DFT results

gaseous ScCl2(NMe2), name: dichloro(dimethylamido)scandium / ωB97M-V//ωB97X-D3(BJ) / N 2p share of the orbital emptied by vertical ionization 66 % / H 1s share of the orbital emptied by vertical ionization 17 % / Sc 3d share of the orbital emptied by vertical ionization 10 % / root-mean-square radius of the orbital emptied by vertical ionization 1.5 Å
gaseous SeH(NiPr2), name: (diisopropylamido)hydridoselenium / ωB97M-V//ωB97X-D3(BJ) / N 2p share of the orbital emptied by vertical ionization 69 % / C 2p share of the orbital emptied by vertical ionization 16 % / H 1s share of the orbital emptied by vertical ionization 8 % / root-mean-square radius of the orbital emptied by vertical ionization 1.6 Å
gaseous Sc(NH2)(OiPr)2, name: amidodiisopropoxoscandium / ωB97M-V//ωB97X-D3(BJ) / N 2p share of the orbital emptied by vertical ionization 88 % / Sc 3d share of the orbital emptied by vertical ionization 9 % / root-mean-square radius of the orbital emptied by vertical ionization 1.2 Å